Simulation summary

[DFT-PBE] ordered Mg₀.₇₅Zn₀.₂₅GeTe₃ (space group Pm) (remark: doubtful: so small a gap may close between the k-points): theoretical E_gap = 0.02 eV
[DFT-PBEsol] PbHfS3 (space group Pnma), (010) surface, 7.6 Å film: CBM depth below vacuum = 4.49 eV
[GFN1-xTB (tight binding)] B₄P₃N (space group P-43m): Vickers hardness (empirical model) = 24.13 GPa, v_L (polycrystal) = 11.64 km s⁻¹, transverse elastic wave velocity in the polycrystal = 7.280 km s⁻¹, Debye temperature from elastic constants = 1096 K
[DFT-PBEsol] ordered W₀.₅Mo₀.₅N (space group P6₃/mmc), oxygen-for-nitrogen substitution (ON), doped with 25% oxygen: cell length a = 2.831 Å, c lattice constant = 13.05 Å, average nearest-neighbor distance at the 6-coordinate dopant site = 2.400 Å, per-atom volume change ΔV/V_0 = 13.92 %
[DFT (r2SCAN)] Ag₂KAsO₄ (space group I-42m), (100) slab, 14.7 Å thick film: average nearest-neighbour interatomic distance = 1.974 Å, film thickness measured between the outermost atomic centers = 13.68 Å, closest atom–atom distance = 1.689 Å
[DFT-PBE] WNb (space group Cmmm), neutral niobium monovacancy (VNb), supercell size: 32 atoms, chemical potential limit: W-rich: defect formation energy = 3.54 eV
[DFT (r2SCAN)] In5PAs4 (space group R3m), (11-20) surface, 8.6 Å film: CBM depth below vacuum = 3.96 eV
[DFT-PBE] MgSi2 (space group R-3m): volume per atom = 19.9 Å³ per atom